Computed values

Q: What does PET-MAD-S 1.6 (machine-learned potential) give for PdPt4 (R-3m) ((0001) in-plane biaxial strain of +1.6%)?
A: The E(ε) − E(0) is 4.583 meV/atom and the mean in-plane normal stress in the tension-positive convention is 2.988 GPa.

Task: estimate the rev-vdW-DF2 result for RuAsSb (Pmn21) (remark: without LO-TO splitting).
Answer: highest Γ-point phonon frequency 275 cm⁻¹